Simulation summary

| crystal | symmetry | case | functional | result |
|---|---|---|---|---|
| InPb2Pd9 | P-3m1 | - | LDA | D(E) averaged from about 0.4 eV below to about 0.4 eV above E_F 0.683 states/eV per atom |
| HfMgPtZn | P-42m | - | TM | D(E) averaged from about 0.4 eV below to about 0.4 eV above E_F 0.390 states/eV per atom |
| Co6PdSn4 | P3m1 | - | GAM | D(E) averaged from about 0.4 eV below to about 0.4 eV above E_F 1.066 states/eV per atom; electron spin polarization in an energy window around E_F -68.09 %; largest atomic spin magnetic moment 1.842 μ_B |
| BaFeO6Pt | P-31c | spin-paired calculation | WC | D(E) averaged from about 0.4 eV below to about 0.4 eV above E_F 0.773 states/eV per atom |
| Ge4HfTa4TiZr2 | P4mm | uniaxial [100] strain of +2% | PBEsol | D(E) averaged from about 0.4 eV below to about 0.4 eV above E_F 0.532 states/eV per atom; strain energy 1.333 meV atom⁻¹; applied uniaxial stress (σ > 0 for tension) 1.122 GPa |
| NbS5Te3W3 | P3m1 | +3% isotropic strain within the (0001) plane | LDA | D(E) averaged from about 0.4 eV below to about 0.4 eV above E_F 0.261 states/eV per atom |
| Sn2V | Fddd | - | LDA | D(E) averaged from about 0.4 eV below to about 0.4 eV above E_F 0.713 states/eV per atom |
| Al2Pd5 | C2/c | - | SCAN | D(E) averaged from about 0.4 eV below to about 0.4 eV above E_F 0.384 states/eV per atom |
| Fe2TlO3 | Cmcm | - | PBEsol | D(E) averaged from about 0.4 eV below to about 0.4 eV above E_F 0.599 states/eV per atom; electron spin polarization in an energy window around E_F -95.35 %; largest atomic spin magnetic moment 2.280 μ_B |
| Al2As3N3P4 | Amm2 | at the lattice parameters of Al2B4N3As3 | HSE06+D3(BJ) | D(E) averaged from about 0.4 eV below to about 0.4 eV above E_F 0.221 states/eV per atom |
| AsPSe8Ti2 | C2/m | (001)-plane biaxial strain: -3.6%, cell clamped out of plane | mBEEF | D(E) averaged from about 0.4 eV below to about 0.4 eV above E_F 0.305 states/eV per atom |
| Al2CoCuIr2Ti2 | P-4m2 | parallel spin configuration | HISS | D(E) averaged from about 0.4 eV below to about 0.4 eV above E_F 0.369 states/eV per atom; electron spin polarization in an energy window around E_F 31.32 %; largest atomic spin magnetic moment 1.725 μ_B |
| GePu3 | P4mm | - | HSE06 | D(E) averaged from about 0.4 eV below to about 0.4 eV above E_F 0.575 states/eV per atom; largest atomic spin magnetic moment 4.973 μ_B |
| Pb3Si5C6Ge2 | P3m1 | on the lattice of Sn3Si5C6Ge2 | rev-vdW-DF2 | D(E) averaged from about 0.4 eV below to about 0.4 eV above E_F 0.248 states/eV per atom |
| Ti2TaMoC3 | P-1 | P-1 order with 80% unlike pairs | HSE12 | D(E) averaged from about 0.4 eV below to about 0.4 eV above E_F 0.303 states/eV per atom |
| titanium(III) oxyfluoride | P4_12_12 | - | PBEsol+SOC | D(E) averaged from about 0.4 eV below to about 0.4 eV above E_F 0.620 states/eV per atom; largest atomic spin magnetic moment 0.888 μ_B; largest orbital moment magnitude on any atom 0.020 μ_B |